First-principles data

| formula | symmetry | case | theory | relative coherence contribution to the lattice thermal conductivity at 300 K (BTE, machine-learned potential) [%] | four-phonon scattering rate normalized to the total rate for heat-carrying phonons at 300 K (BTE with MLP force constants) [%] | κ-weighted median phonon MFP (MLIP, BTE, 300 K) [nm] | lattice thermal conductivity along the a axis at 300 K from the Boltzmann transport equation with a machine learning interatomic potential [W/(m K)] | b-axis lattice thermal conductivity at 300 K (machine-learned interatomic potential, phonon BTE) [W/(m K)] | MLIP-based BTE lattice thermal conductivity along c at 300 K [W/(m K)] |
|---|---|---|---|---|---|---|---|---|---|
| RbGaO$_2$ | No. 61 | temperature: 300 | Boltzmann equation in PET-MAD, on a structure that the potential relaxed and DFT didn't | 51.31 | 19.3 | 4.7 | 1.08 | 1.07 | 1.53 |